Calculated properties

amorphous Si3N4 with 4.3 NH2 and 4.3 NH per nm², methoxo(methyl)bis(methylcyclopentadienyl)hafnium adsorbed on a full inhibitor layer of acetic acid (bound by AcOH + NH2* → C2H3O2* + NH3; 4.3 per nm²), 1.16 nm² cell, gas at 10 Pa by transition-state theory on optB88-vdW//r²SCAN+rVV10 (remark: not checked against measurements; one patch of a glass that a learned potential made; the slab has a lower form; with estimated vibrations) -> log10(θ) at adsorption-desorption equilibrium for the intact molecule, 250 °C, reactions ignored -5.1
S-doped GaN (P63mc, 2.78% of N sites substituted, 1.2×10²¹ cm⁻³), neutral dopants in a periodic supercell, undoped r2SCAN lattice parameters by r²SCAN (remark: not checked against measurements) -> spin-orbit correction to the Fermi energy measured from the conduction band minimum of the undoped host with rigid bands at the same electron density 0.000 eV
reaction Ir(Cp)* → Ir* + (Cp)* on Ir(111) by harmonic transition-state theory on optB88-vdW//rev-vdW-DF2 (remark: the same calculation in rev-vdW-DF2 missed its lab check on barriers; DFT didn't follow the whole path) -> log10 of the rate constant of the forward reaction in s⁻¹ at 200 °C -1.7, log10 of the rate constant of the forward reaction in s⁻¹ at 300 °C 0.4, log10 of the rate constant of the forward reaction in s⁻¹ at 400 °C 1.9, lg(k_rev/s⁻¹) at 300 °C, site-normalised, unit coverages 7.6
the gas-phase ligand exchange BCl3 + SiH4 → BHCl2 + SiH3Cl by transition-state theory with Eckart tunneling on ωB97M-V//ωB97X-D3(BJ) (remark: not checked against measurements) -> log10 rate constant (cm3 molecule-1 s-1, 100 °C, high-P limit) -27.0, log10 rate constant (cm3 molecule-1 s-1, 200 °C, high-P limit) -24.0, log10 rate constant (cm3 molecule-1 s-1, 300 °C, high-P limit) -22.0, log10 rate constant (cm3 molecule-1 s-1, 400 °C, high-P limit) -20.6
ruthenium aluminide (Pm-3m), freestanding (100) thin film (t = 1.04 nm), conduction along [011] at 300 K, ordered array of 5.6 nitrogen adatoms per nm² on the upper face of 7 atomic layers ending in aluminum on both sides by PBEsol on rescaled r²SCAN geometries (remark: not checked against measurements) -> ballistic conductance per unit width 7.69 G₀/nm, ballistic conductance per unit area 0.572 ×10¹⁵ S/m², ballistic conductance per unit area normalised by its bulk value 0.417, σ/σ_bulk (same constant τ) 0.437, ballistic conductance normalized to the clean-film value in the same crystallographic direction 0.732
GaN with dual cation substitution by Mg (12.5%) and Si (12.5%) in the layered-hexagonal (h-BN-type) phase, layers held planar, cell and ions relaxed to zero stress, single Ga36Mg6Si6N48 SQS cell by LDA (remark: not checked against measurements) -> E − E_wz 408.3 meV per formula unit
HfO2 in the tetragonal P42/nmc phase, epitaxially strained to the (001) plane of the polar phase at 0% biaxial strain, in its own lowest-energy orientation by r²SCAN+rVV10 (remark: not checked against measurements) -> mean optical dielectric constant 4.75
bixbyite indium oxide, Li substitutional on In (LiIn), In site with 6 O ligands, mean bond length 2.19 Å, net spin moment 1 μB when the charge is -1 and 0 μB when it is -2 by HSE06 + one-dimensional multiphonon theory (remark: one charge is never the lowest (negative U); the carrier changes its orbital on the way; other routes probably dominate; such values missed their lab check badly, and real capture can be far faster) -> electron capture cross section by direct multiphonon emission at 300 K for the defect in charge state -1 9.8e-19 cm², electron capture cross section by direct multiphonon emission at 150 K for the defect in charge state -1 4.6e-19 cm², electron capture cross section by direct multiphonon emission at 450 K for the defect in charge state -1 1.2e-18 cm², electron capture coefficient C_n at 300 K by direct multiphonon capture, initial charge state -1 2.4e-11 cm³/s, E_a of the electron capture cross section around 300 K, defect initially in charge state -1 0.02 eV